{"formula": "gaseous ZnEt2(NHMe2)⁺", "case": "doublet, cation of: (dimethylamine)diethylzinc", "xc": "ωB97X-D3(BJ)", "min. Zn-C distance (centre to ligand) [Å]": 1.962, "longest center-to-ligand Zn–C distance [Å]": 2.271, "distance between the zinc and nitrogen atoms [Å]": 2.031, "bond angle ∠(C–Zn–C) [degrees]": 107, "narrowest C–Zn–N angle [degrees]": 104, "largest C–Zn–N bond angle [degrees]": 149}
{"formula": "Al in place of one Co atom 2.1 Å below the Al/Co-terminated CoAl(110) surface", "xc": "BEEF-vdW on rescaled rev-vdW-DF2 geometries", "remark": "the same calculation in rev-vdW-DF2 missed its lab check on pure metals", "E_sub (Al from Al(s), Co to FM Co(s)) [eV]": 0.93, "energy change on moving the impurity to this site from an equivalent site 4.1 Å below the surface [eV]": -0.78}
{"formula": "gaseous B(OMe)2⁺", "case": "singlet, cation of: dimethoxoboron", "xc": "ωB97X-D3(BJ)", "Hirshfeld atomic charge of B [e]": 0.60, "Hirshfeld partial charge of each methoxide ligand [e]": 0.20}
{"formula": "a-In-Ga-O (cation ratio In:Ga = 1:5)", "case": "Ga atom (neighbours O at 1.89, 1.92, 2.04 and 2.05 Å; H at 1.62 Å; nearest metal Ga at 3.09 Å; 1.62 Å from the defect) at an O vacancy holding one H (charge +1; as H on metal; the missing O was bonded to 1 In and 2 Ga; nearest metals Ga at 1.8 Å, In at 2.2 Å, Ga at 2.3 Å, Ga at 3.4 Å and Ga at 3.7 Å)", "xc": "r²SCAN", "remark": "such values missed their lab check; a learned potential made the glass", "⁷¹Ga quadrupolar coupling constant C_Q [MHz]": 16.9, "asymmetry parameter η of the electric field gradient tensor": 0.75}
{"formula": "In-Ga-Zn oxide (amorphous, 2:1:2 metal atomic ratio)", "case": "Zn atom (neighbours O at 1.91, 1.93 and 1.95 Å; nearest metal Zn at 2.88 Å; 2.29 Å from the defect) at an O vacancy (charge +1; the missing O was bonded to 2 In and 1 Zn; nearest metals In at 2.0 Å, In at 2.1 Å, Zn at 2.3 Å, Zn at 2.9 Å and Ga at 3.6 Å)", "xc": "LAK on r2SCAN geometries", "remark": "a learned potential made the glass; it may ionize in a larger cell; this form is never the stable one in HSE06", "s contribution to the local spin moment in the PAW sphere [electrons]": 0.007, "l = 1 projected spin population in the atom's PAW augmentation sphere [electrons]": 0.009, "d-orbital spin population in the atom's PAW sphere [electrons]": 0.010}
{"formula": "bare Rh(111)", "case": "surface Rh atom (bonded to 9 Rh, and to F of the adsorbate; level with the adsorbate-free surface's top heavy atom; one of 2 alike) beside intact adsorbed TaF5, coverage 1.01 per nm²", "xc": "PBEsol ΔSCF on r2SCAN+rVV10 geometries", "remark": "its lab check passed, but had no case like this", "Rh 3d5/2 XPS peak position on a Fermi-referenced binding-energy scale calibrated with one measured line [eV]": 306.96, "ΔBE(Rh 3d5/2) vs. the substrate peak [eV]": -0.25}
{"formula": "thermal ALD of TiSi2 on Si-terminated C54-TiSi2(111) from Ti(CH3)2Cp2, then SiH2I2", "case": "doses: 10 Pa for 2 s then 100 Pa for 10 s, with 5 s purges", "xc": "a mean-field microkinetic model on r2SCAN+rVV10//rev-vdW-DF2 (worse than guessing on published processes)", "remark": "this model missed its lab check; the model has no sink for the precursor's carbon, so any that stays limits growth; saturation is unsure, as dense layers rebuild the surface; no growth of TiSi2, with solid SiC favoured; that may be false, as this functional puts deposition too far uphill", "net GPC (Si, 400 °C) [atoms/nm²]": 0.00, "net GPC (Ti, 400 °C) [atoms/nm²]": 0.00}
{"formula": "one excess Y atom in methyl-terminated silicate glass (SiCOH) having 2 methyl groups per 3 Si atoms", "case": "charge 0, mean over cells' lowest sites", "xc": "r²SCAN", "remark": "not checked against measurements; the glass is a bond-switching model", "E_sol (ref. bulk Y) [eV]": 0.99, "solution energy relative to a free Y atom [eV]": -3.12}
{"formula": "a 3-atom Ta cluster on monolayer WSe2", "case": "unreacted with the surface", "xc": "PBEsol", "remark": "the same calculation in r2SCAN+rVV10 missed its lab check", "energy of the heaped or upright form less the flat-lying form [eV]": 0.98}
{"formula": "In2O3 in the amorphous phase", "case": "In atom (bonded to 6 O at 2.10 to 2.26 Å), defect-free, quenched sample 4", "xc": "LAK on r2SCAN geometries", "remark": "such values missed their lab check, which had only other elements; a learned potential made the glass", "C_Q(¹¹⁵In) [MHz]": 148}
{"formula": "interstitial O near the interface of amorphous Al2O3 on amorphous InGa3Zn2O8", "case": "0.9 Å into the amorphous InGa3Zn2O8 from interface 2, bonded to 1 Al + 1 Ga + 1 O at charge +2, bonded to 1 Ga + 1 In + 1 Zn at charge -2", "xc": "TASK", "remark": "one site in one model; the glass itself may hold the carrier; includes a wider rearrangement of the stack; the defect moves or rebonds away from this site; not converged with the cell's size; its depth differs with its charge; the same calculation in HSE06 missed its lab check", "0/-2 trap level above the valence band edge of amorphous InGa3Zn2O8 [eV]": 0.45}
{"formula": "BF2 adsorbed on Pt(111)", "xc": "RPBE//rev-vdW-DF2", "remark": "the same calculation in rev-vdW-DF2 missed its lab check", "formation energy taking HF(g), BH3(g) and H2(g) as reference states [eV]": -3.21}
{"formula": "interstitial Cu in amorphous W2C", "case": "relaxed from the largest voids, mean over sites", "xc": "RPBE on r2SCAN geometries", "remark": "not checked against measurements; a learned potential made the glass; the glass settled further at some sites", "E_sol (ref. bulk Cu) [eV]": 0.90}
{"formula": "gas-phase dissociative electron attachment e⁻ + InEtCl → InEt⁻ + Cl", "xc": "r2SCAN-D4//ωB97X-D3(BJ)", "remark": "not checked against measurements", "thermochemical onset at 0 K [eV]": 2.77}
{"formula": "gas-phase dissociative electron attachment e⁻ + SeH(SiMe3) → SeH + SiMe3⁻", "xc": "PBE0-D3(BJ)//ωB97X-D3(BJ)", "remark": "not checked against measurements", "thermochemical onset at 0 K [eV]": 2.76}
{"formula": "amorphous In-Ga oxide (In:Ga = 2:1)", "case": "In atom (bonded to 6 O; 3.71 Å from the defect) at interstitial H (charge -1; as H on metal; nearest metals In at 1.9 Å, In at 2.0 Å, In at 2.4 Å, Ga at 2.7 Å and Ga at 3.2 Å)", "xc": "HSE06 on r2SCAN geometries", "remark": "such values missed their lab check, which had only other elements; a learned potential made the glass; usually not the lowest form at this charge", "C_Q(¹¹⁵In) [MHz]": -215}
{"formula": "gas-phase bond fission of GeCl3(NSi2H6) yielding GeCl2(NSi2H6) + Cl", "xc": "ωB97M-V//ωB97X-D3(BJ)", "remark": "not checked against measurements", "bond dissociation energy at 0 K [eV]": 3.89}
{"formula": "4H-silicon carbide", "case": "silicon vacancy complexed with boron at the silicon position, on the hexagonal site of Si and the hexagonal site of Si, net spin 1 μB at charge 0 and 0 μB at charge -1", "xc": "DD-r2SCAN", "remark": "the same atoms are lower as another defect; may be a broken-symmetry spin state; the spin is unsure", "configuration coordinate displacement ΔQ for the 0/-1 transition [amu^½ Å]": 1.30, "largest single-atom relaxation between charge states 0 and -1 [Å]": 0.21}
{"formula": "the gas-phase dissociative ionization e⁻ + BCl(OEt) → B(OEt) + Cl⁺ + 2 e⁻", "xc": "CCSD(T)//ωB97X-D3(BJ)", "remark": "not checked against measurements", "thermochemical onset at 0 K [eV]": 15.95}
{"formula": "Lu-doped wurtzite AlN with Lu on 33.3% of cation sites", "case": "(0001) film at +3% biaxial strain, one quasi-random Al32Lu16N48 cell, single domain", "xc": "r²SCAN", "remark": "the same calculation in r2SCAN+rVV10 missed its lab check", "d33,f along the film normal [pm/V]": 15.43}
{"formula": "cyclo[C(CHC)CHCHCHCH] adsorbed on Ru(0001) precovered with 2.0 CN per nm²", "case": "1.02 nm² cell", "xc": "rev-vdW-DF2", "minimum bond length from adsorbed-species carbon to surface ruthenium [Å]": 1.98, "largest C-C bond length inside the adsorbate [Å]": 1.48}
{"formula": "amorphous Al2O3 with 7.2 OH per nm²", "case": "bis(cyclopentadienyl)dihydridomolybdenum adsorbed on a full inhibitor layer of acetylacetone (enol) (bound by Hacac + OH* → C5H7O2* + H2O; 3.6 per nm²), less one molecule per cell,, 1.11 nm² cell, gas at 10 Pa", "xc": "transition-state theory on optB88-vdW//r2SCAN+rVV10", "remark": "not checked against measurements; one patch of a glass that a learned potential made; the slab has a lower form; with estimated vibrations", "log10 of the fractional coverage of physisorbed or chemisorbed intact molecules in equilibrium with the gas at 250 °C, not counting reactions": -5.9}
{"formula": "bare TiN(100) versus amorphous SiO2 with 4.1 OH per nm²", "case": "initial uptake of MoCl5 after the inhibitor butanal (100 Pa; a layer with a one-molecule gap in each cell wherever it stays), precursor at 10 Pa", "xc": "transition-state theory on r2SCAN+rVV10 (no better than guessing on published processes)", "remark": "this method missed its lab check on sticking probabilities; first steps on ideal surfaces, not a film's selectivity; one patch of a glass that a learned potential made; the slab has a lower form; this approach missed its lab check on selectivity; uptake on SiO2 may be too low; uptake on TiN(100) may be too high", "decimal log of the ratio of uptake rates on TiN(100) and on SiO2 at 250 °C": 1.0, "decimal log of the ratio of uptake rates on TiN(100) and on SiO2 at 400 °C": 1.8, "decimal log of the ratio of uptake rates on TiN(100) and on SiO2 at 550 °C": 2.1}
{"formula": "a-Ga-Zn-O (cation ratio Ga:Zn = 2:1)", "case": "Ga atom (with a share of the trapped electrons; neighbours O at 1.86, 1.86 and 2.10 Å; nearest metal Ga at 2.38 Å; 2.36 Å from the defect) at interstitial H (charge -1; as a hydroxyl; nearest metals Ga at 2.4 Å, Ga at 2.4 Å, Ga at 2.5 Å, Ga at 2.5 Å and Ga at 2.6 Å)", "xc": "r²SCAN", "remark": "not checked against measurements; a learned potential made the glass; metals trap two of the electrons, and in HSE06 such forms are almost never as stable as charge +1; without the cell's charged background, about 0.2 eV higher per unit of positive charge; with the core hole its sign may differ", "initial-state Ga 1s binding energy relative to the average for gallium in the defect-free film [eV]": 0.24, "initial-state gallium 1s core-electron binding energy minus that of the same atom without the defect [eV]": 0.22}
{"formula": "bare W(110) following chlorine adsorption, 4.7 × 10¹⁴ cm⁻² Cl added", "case": "reaction HCl(g) → Cl(surface) + 1/2 H2(g), 0.85 nm² cell", "xc": "r2SCAN+rVV10", "remark": "this method missed its lab check", "average reaction energy from zero to this coverage [eV]": -2.11}
{"formula": "reaction HI* → H* + I* on Al-terminated θ-CuAl2(001) precovered with 13.7 O per nm²", "case": "1.46 nm² cell", "xc": "harmonic transition-state theory on rev-vdW-DF2", "remark": "this method missed its lab check on clean surfaces' barriers; the surface itself rearranges; the layer rearranges into a lower form than its reference; the layer has a lower arrangement that the search missed; the barrier may be far too high, as the path may not begin at the reactant's lowest pose; the saddle has no imaginary mode on a rigid slab; counts from the reactant's rearranged layer; the top may be too high, as its layer is in a higher form than the reactant's; may include a further rebuilding of the surface; the saddle is mainly another motion than the bond's breaking", "log10 of the reverse rate coefficient in s⁻¹ per surface site at 300 °C, for unit coverages of the reacting species": -17.2}
{"formula": "gaseous GaH(NMe3)", "case": "name: hydrido(trimethylamine)gallium", "xc": "PBE0-D3(BJ)//ωB97X-D3(BJ)", "remark": "not checked against measurements", "IP_vert [eV]": 6.93, "IP_ad [eV]": 6.59}
{"formula": "bare TiN(100)", "case": "reaction [C4H10O3Si]H* + MoCl5 → [C4H10O3Si]MoCl4* + HCl at a full inhibitor layer of butyltrihydroxysilane (bound by Si(nBu)(OH)3 → SiC4H11O3* + ½ H2; 5.6 per nm²), less one molecule per cell,, 1.78 nm² cell", "xc": "optB88-vdW//r2SCAN+rVV10", "remark": "not checked against measurements; the adsorbed precursor is ionized, so this holds only at about one per cell", "activation energy Ea referenced to the adsorbed state [eV]": 1.87}
{"formula": "β-silicon nitride", "sg": "No. 176", "case": "carbon at the silicon position complexed with carbon at the silicon position, charge -2, atom: C with 3 N at 1.45 to 1.50 Å and 1 C at 1.54 Å, part of the defect", "xc": "PBEsol ΔSCF on r2SCAN geometries", "remark": "such values missed their lab check", "C 1s XPS chemical shift vs. C on the Si site (q = 0) [eV]": -2.60}
{"formula": "Σ59 (7-13)[11-2] symmetric tilt grain boundary in CsCl-type IrAl", "xc": "RPBE", "remark": "not checked against measurements", "work of separation [J/m^2]": 2.86}
{"formula": "extra Zn atom in amorphous SiOₓ with x = 1.5", "case": "Fermi level at mid-gap", "xc": "HSE06 on r2SCAN geometries", "remark": "not checked against measurements; the glass is a bond-switching model; no lower charge was tried", "q of the most stable charge state [e]": 0.00}
{"formula": "C + Hg system (two neutral atoms in free space)", "case": "lowest electronic state found, relative to the separate atoms", "xc": "scalar-relativistic PBE0", "remark": "not checked against measurements", "interatomic potential at 0.5 Å [eV]": 771.8, "interatomic potential at 0.6 Å [eV]": 434.2, "interatomic potential at 0.7 Å [eV]": 248.8, "interatomic potential at 0.8 Å [eV]": 146.3, "interatomic potential at 0.9 Å [eV]": 88.35, "interatomic potential at 1 Å [eV]": 54.43}